DFT results

| crystal | case | method | remark | magnetic moment [μB/atom] |
|---|---|---|---|---|
| Fe3Ni2 | (0001) slab, parent-cubic {111} orientation, thickness of about 8 Å, with replacement of the outermost iron by molybdenum | WC | doubtful | 0.77 |